| Compound | Theory | Remark | Segregation energy from the same defect in bulk RhAl (negative if bound) [eV] |
|---|---|---|---|
| substitutional Ru–V_Rh pair diffusion along the Σ3 (111)[1-10] symmetric tilt grain boundary in CsCl-type RhAl | r2SCAN meta-GGA | not checked against measurements | -0.06 |